Computed values

| formula | symmetry | method | remark | min. phonon freq. (imag. as negative) [cm⁻¹] |
|---|---|---|---|---|
| MnTi2S6 | P-3m1 | r2SCAN+rVV10 | has imaginary modes | -16 |